InMgCa (space group P4/nmm), Sn on the Mg site, 1 of 16 replaced by mTASK => density of states within about 0.4 eV of the Fermi energy 0.387 states/eV per atom
TaCs₂Br₂I₄ (space group C2/m), Rb on the Cs site, 1 of 8 replaced by WC => density of states within about 0.4 eV of the Fermi energy 0.753 states/eV per atom
PdPt₂LaSi₂ (space group C2/m), Au on the Pt site, 1 of 8 replaced by PBEsol => density of states within about 0.4 eV of the Fermi energy 0.500 states/eV per atom
NiPd₃Ge₄ (space group Pm), Sn on the Ge site (next to 2 Ge, 2 Ni and 4 Pd), 1 of 16 replaced by r2SCAN+SOC => density of states within about 0.4 eV of the Fermi energy 0.287 states/eV per atom
Nb₃Si₂ (space group P4/mbm), Ir on the Nb site (6-fold site), 1 of 18 replaced by HISS => density of states within about 0.4 eV of the Fermi energy 0.359 states/eV per atom
Nb2RuPd5 (space group Pbam), neutral Ru-on-Nb antisite, 32-atom cell by r2SCAN-L => density of states within about 0.4 eV of the Fermi energy 0.684 states/eV per atom
TaZr₅Hf₂ON₇ (space group P1), dopants on mutually distant sites by r2SCAN+SOC => density of states within about 0.4 eV of the Fermi energy 0.304 states/eV per atom
SrCa2Zn2Si2 (space group R-3m), neutral Zn vacancy, 28-atom cell by HSE06 => density of states within about 0.4 eV of the Fermi energy 0.378 states/eV per atom